DFT results

crystal  space group  case  method  result
rhombohedral Y3ScO6  R-3  -  PBE0  calculated least direct gap 6.95 eV; calculated band gap with spin-orbit coupling 6.93 eV; density 4.83 g/cm³; energy above competing phases -5 meV/atom
trigonal Li3AlB6C6  P-31m  -  r2SCAN+rVV10  bulk modulus 176 GPa
trigonal Zr33Pd2Au10C30  P3  -  DFT-r2SCAN  energy of formation -0.86 eV/atom
trigonal Sr2Ca5Zn2As2Se6  P3m1  -  r2SCAN+rVV10  shear modulus 27 GPa; Young's modulus 69 GPa
Ge3Sb4O12  I-43d  (100) surface  DFT-r2SCAN  surface energy 0.83 J/m2
ZnMoO4  P2/c  (010) surface, slab: large  the study of adsorption in HSE06+D4 (starting from r2SCAN+rVV10's structures)  adsorption energy of CO by HSE06+D4 -0.35 eV
orthorhombic Gd3Si2O8Br  Ima2  -  a search for hops corrected in HSE06 (with a learned potential, which alone relaxed some or all structures)  migration barrier for interstitial H in all three directions, by HSE06 2.26 eV
Hf4Cd3PbN2  P-3m1  (0001) surface  DFT (LDA)  work function 4.38 eV